scalar-relativistic r2SCAN run on isolated P⁰–Se⁰ atom pair, collision treated classically, repulsive wall only, lowest state found, as a function of relative translational energy (remark: not checked against measurements) finished: momentum-transfer cross section at 100 eV = 3.58 Å², momentum-transfer cross section at 300 eV = 2.05 Å², momentum-transfer cross section at 1000 eV = 1.02 Å², momentum-transfer cross section at 3000 eV = 0.479 Å²
scalar-relativistic Hartree-Fock run on isolated O⁰–Mo⁰ atom pair, collision treated classically, repulsive wall only, lowest state found, as a function of relative translational energy (remark: not checked against measurements) finished: momentum-transfer cross section at 100 eV = 2.52 Å², momentum-transfer cross section at 300 eV = 1.58 Å², momentum-transfer cross section at 1000 eV = 0.800 Å², momentum-transfer cross section at 3000 eV = 0.360 Å²
scalar-relativistic r2SCAN run on isolated Li⁰–Rh⁰ atom pair, collision treated classically, repulsive wall only, lowest state found, as a function of relative translational energy (remark: not checked against measurements) finished: momentum-transfer cross section at 100 eV = 1.86 Å², momentum-transfer cross section at 300 eV = 1.00 Å², momentum-transfer cross section at 1000 eV = 0.445 Å², momentum-transfer cross section at 3000 eV = 0.175 Å²
scalar-relativistic ωB97M-V run on an isolated pair of neutral C and S atoms, lowest electronic state found, classical scattering by the repulsive part of the potential, by centre-of-mass energy (remark: not checked against measurements; the basis may hold a barely bound electron too tightly) finished: momentum-transfer cross section at 3000 eV = 0.153 Å²
scalar-relativistic ωB97M-V run on isolated Mn⁰–Hg⁰ atom pair, collision treated classically, repulsive wall only, lowest state found, as a function of relative translational energy (remark: not checked against measurements) finished: momentum-transfer cross section at 100 eV = 4.70 Å², momentum-transfer cross section at 300 eV = 2.88 Å², momentum-transfer cross section at 1000 eV = 1.61 Å², momentum-transfer cross section at 3000 eV = 0.890 Å²
scalar-relativistic Hartree-Fock run on isolated Se⁰–Ag⁰ atom pair, collision treated classically, repulsive wall only, lowest state found, as a function of relative translational energy (remark: not checked against measurements) finished: momentum-transfer cross section at 100 eV = 4.56 Å², momentum-transfer cross section at 300 eV = 2.95 Å², momentum-transfer cross section at 1000 eV = 1.64 Å², momentum-transfer cross section at 3000 eV = 0.858 Å²
scalar-relativistic PBE0 run on isolated Se⁰–Kr⁰ atom pair, collision treated classically, repulsive wall only, lowest state found, as a function of relative translational energy (remark: not checked against measurements) finished: momentum-transfer cross section at 100 eV = 4.53 Å², momentum-transfer cross section at 300 eV = 2.74 Å², momentum-transfer cross section at 1000 eV = 1.45 Å², momentum-transfer cross section at 3000 eV = 0.762 Å²
scalar-relativistic MP2 run on an isolated pair of neutral Mo and La atoms, lowest electronic state found, classical scattering by the repulsive part of the potential, by centre-of-mass energy (remark: not checked against measurements; less sure, as one determinant describes the pair poorly; far from CCSD(T), as second order isn't enough) finished: momentum-transfer cross section at 300 eV = 3.46 Å², momentum-transfer cross section at 1000 eV = 1.95 Å², momentum-transfer cross section at 3000 eV = 1.06 Å²
scalar-relativistic LDA run on isolated Ni⁰–Sb⁰ atom pair, collision treated classically, repulsive wall only, lowest state found, as a function of relative translational energy (remark: not checked against measurements) finished: momentum-transfer cross section at 100 eV = 4.27 Å², momentum-transfer cross section at 300 eV = 2.77 Å², momentum-transfer cross section at 1000 eV = 1.51 Å², momentum-transfer cross section at 3000 eV = 0.803 Å²
scalar-relativistic CCSD(T) run on isolated Sc⁰–Ga⁰ atom pair, collision treated classically, repulsive wall only, lowest state found, as a function of relative translational energy (remark: not checked against measurements) finished: momentum-transfer cross section at 100 eV = 3.67 Å², momentum-transfer cross section at 300 eV = 2.13 Å², momentum-transfer cross section at 1000 eV = 1.07 Å², momentum-transfer cross section at 3000 eV = 0.545 Å²
scalar-relativistic LDA run on isolated Ar⁰–Ni⁰ atom pair, collision treated classically, repulsive wall only, lowest state found, as a function of relative translational energy (remark: not checked against measurements) finished: momentum-transfer cross section at 100 eV = 2.97 Å², momentum-transfer cross section at 300 eV = 1.79 Å², momentum-transfer cross section at 1000 eV = 0.966 Å², momentum-transfer cross section at 3000 eV = 0.464 Å²
scalar-relativistic r2SCAN run on isolated Cr⁰–Bi⁰ atom pair, collision treated classically, repulsive wall only, lowest state found, as a function of relative translational energy (remark: not checked against measurements) finished: momentum-transfer cross section at 100 eV = 5.01 Å², momentum-transfer cross section at 300 eV = 3.10 Å², momentum-transfer cross section at 1000 eV = 1.67 Å², momentum-transfer cross section at 3000 eV = 0.903 Å²
scalar-relativistic Hartree-Fock run on isolated Ir⁰–Au⁰ atom pair, collision treated classically, repulsive wall only, lowest state found, as a function of relative translational energy (remark: not checked against measurements) finished: momentum-transfer cross section at 100 eV = 5.74 Å², momentum-transfer cross section at 300 eV = 3.79 Å², momentum-transfer cross section at 1000 eV = 2.28 Å², momentum-transfer cross section at 3000 eV = 1.34 Å²
scalar-relativistic PBE0 run on isolated Si⁰–Sr⁰ atom pair, collision treated classically, repulsive wall only, lowest state found, as a function of relative translational energy (remark: not checked against measurements) finished: momentum-transfer cross section at 100 eV = 3.98 Å², momentum-transfer cross section at 300 eV = 2.25 Å², momentum-transfer cross section at 1000 eV = 1.07 Å², momentum-transfer cross section at 3000 eV = 0.498 Å²
scalar-relativistic LDA run on Br–Br pair (neutral atoms, isolated), collision treated classically, repulsive wall only, lowest state found, as a function of relative translational energy (remark: not checked against measurements) finished: momentum-transfer cross section at 100 eV = 4.43 Å², momentum-transfer cross section at 300 eV = 2.71 Å², momentum-transfer cross section at 1000 eV = 1.45 Å², momentum-transfer cross section at 3000 eV = 0.761 Å²
scalar-relativistic Hartree-Fock run on isolated Xe⁰–Os⁰ atom pair, collision treated classically, repulsive wall only, lowest state found, as a function of relative translational energy (remark: not checked against measurements) finished: momentum-transfer cross section at 100 eV = 5.98 Å², momentum-transfer cross section at 300 eV = 3.88 Å², momentum-transfer cross section at 1000 eV = 2.22 Å², momentum-transfer cross section at 3000 eV = 1.24 Å²
scalar-relativistic MP2 run on an isolated pair of neutral Si and Sb atoms, lowest electronic state found, classical scattering by the repulsive part of the potential, by centre-of-mass energy (remark: not checked against measurements) finished: momentum-transfer cross section at 100 eV = 4.00 Å², momentum-transfer cross section at 300 eV = 2.40 Å², momentum-transfer cross section at 1000 eV = 1.25 Å²
scalar-relativistic PBE0 run on an isolated pair of neutral Li and Kr atoms, lowest electronic state found, classical scattering by the repulsive part of the potential, by centre-of-mass energy (remark: not checked against measurements) finished: momentum-transfer cross section at 100 eV = 2.06 Å², momentum-transfer cross section at 300 eV = 0.991 Å², momentum-transfer cross section at 1000 eV = 0.395 Å², momentum-transfer cross section at 3000 eV = 0.143 Å²
scalar-relativistic LDA run on an isolated pair of neutral Na and Al atoms, lowest electronic state found, classical scattering by the repulsive part of the potential, by centre-of-mass energy (remark: not checked against measurements) finished: momentum-transfer cross section at 100 eV = 2.29 Å², momentum-transfer cross section at 300 eV = 1.30 Å², momentum-transfer cross section at 1000 eV = 0.526 Å², momentum-transfer cross section at 3000 eV = 0.210 Å²
scalar-relativistic ωB97M-V run on isolated Cr⁰–Kr⁰ atom pair, collision treated classically, repulsive wall only, lowest state found, as a function of relative translational energy (remark: not checked against measurements) finished: momentum-transfer cross section at 100 eV = 4.06 Å², momentum-transfer cross section at 300 eV = 2.45 Å², momentum-transfer cross section at 1000 eV = 1.28 Å², momentum-transfer cross section at 3000 eV = 0.626 Å²
scalar-relativistic PBE0 run on isolated Mo⁰–Cs⁰ atom pair, collision treated classically, repulsive wall only, lowest state found, as a function of relative translational energy (remark: not checked against measurements) finished: momentum-transfer cross section at 100 eV = 5.67 Å², momentum-transfer cross section at 300 eV = 3.59 Å², momentum-transfer cross section at 1000 eV = 1.96 Å², momentum-transfer cross section at 3000 eV = 1.06 Å²
scalar-relativistic LDA run on isolated F⁰–I⁰ atom pair, collision treated classically, repulsive wall only, lowest state found, as a function of relative translational energy (remark: not checked against measurements) finished: momentum-transfer cross section at 100 eV = 3.20 Å², momentum-transfer cross section at 300 eV = 1.98 Å², momentum-transfer cross section at 1000 eV = 0.973 Å², momentum-transfer cross section at 3000 eV = 0.453 Å²
scalar-relativistic ωB97M-V run on an isolated pair of neutral Rh and Os atoms, lowest electronic state found, classical scattering by the repulsive part of the potential, by centre-of-mass energy (remark: not checked against measurements) finished: momentum-transfer cross section at 100 eV = 4.81 Å², momentum-transfer cross section at 300 eV = 3.31 Å², momentum-transfer cross section at 1000 eV = 1.99 Å², momentum-transfer cross section at 3000 eV = 1.13 Å²
scalar-relativistic MP2 run on an isolated pair of neutral He and Tc atoms, lowest electronic state found, classical scattering by the repulsive part of the potential, by centre-of-mass energy (remark: not checked against measurements) finished: momentum-transfer cross section at 100 eV = 1.55 Å², momentum-transfer cross section at 300 eV = 0.801 Å², momentum-transfer cross section at 1000 eV = 0.328 Å², momentum-transfer cross section at 3000 eV = 0.115 Å²
scalar-relativistic MP2 run on isolated Ga⁰–Pb⁰ atom pair, collision treated classically, repulsive wall only, lowest state found, as a function of relative translational energy (remark: not checked against measurements) finished: momentum-transfer cross section at 100 eV = 4.83 Å², momentum-transfer cross section at 300 eV = 3.17 Å²
scalar-relativistic ωB97M-V run on isolated Li⁰–Ir⁰ atom pair, collision treated classically, repulsive wall only, lowest state found, as a function of relative translational energy (remark: not checked against measurements) finished: momentum-transfer cross section at 100 eV = 2.05 Å², momentum-transfer cross section at 300 eV = 1.14 Å², momentum-transfer cross section at 1000 eV = 0.527 Å², momentum-transfer cross section at 3000 eV = 0.224 Å²
scalar-relativistic CCSD(T) run on an isolated pair of neutral O and Se atoms, lowest electronic state found, classical scattering by the repulsive part of the potential, by centre-of-mass energy (remark: not checked against measurements) finished: momentum-transfer cross section at 100 eV = 2.50 Å², momentum-transfer cross section at 300 eV = 1.50 Å², momentum-transfer cross section at 1000 eV = 0.701 Å², momentum-transfer cross section at 3000 eV = 0.313 Å²
scalar-relativistic CCSD(T) run on an isolated pair of neutral Be and Te atoms, lowest electronic state found, classical scattering by the repulsive part of the potential, by centre-of-mass energy (remark: not checked against measurements) finished: momentum-transfer cross section at 100 eV = 2.56 Å², momentum-transfer cross section at 300 eV = 1.38 Å², momentum-transfer cross section at 1000 eV = 0.614 Å², momentum-transfer cross section at 3000 eV = 0.252 Å²
scalar-relativistic CCSD(T) run on an isolated pair of neutral Ba and Os atoms, lowest electronic state found, classical scattering by the repulsive part of the potential, by centre-of-mass energy (remark: not checked against measurements) finished: momentum-transfer cross section at 100 eV = 5.59 Å²
scalar-relativistic PBE0 run on isolated Sn⁰–Xe⁰ atom pair, collision treated classically, repulsive wall only, lowest state found, as a function of relative translational energy (remark: not checked against measurements) finished: momentum-transfer cross section at 100 eV = 6.05 Å², momentum-transfer cross section at 300 eV = 3.78 Å², momentum-transfer cross section at 1000 eV = 2.13 Å², momentum-transfer cross section at 3000 eV = 1.13 Å²
scalar-relativistic Hartree-Fock run on isolated Zn⁰–Mo⁰ atom pair, collision treated classically, repulsive wall only, lowest state found, as a function of relative translational energy (remark: not checked against measurements) finished: momentum-transfer cross section at 100 eV = 4.26 Å², momentum-transfer cross section at 300 eV = 2.57 Å², momentum-transfer cross section at 1000 eV = 1.41 Å², momentum-transfer cross section at 3000 eV = 0.763 Å²
scalar-relativistic Hartree-Fock run on an isolated pair of neutral P and La atoms, lowest electronic state found, classical scattering by the repulsive part of the potential, by centre-of-mass energy (remark: not checked against measurements) finished: momentum-transfer cross section at 100 eV = 4.74 Å², momentum-transfer cross section at 300 eV = 2.77 Å², momentum-transfer cross section at 1000 eV = 1.33 Å², momentum-transfer cross section at 3000 eV = 0.636 Å²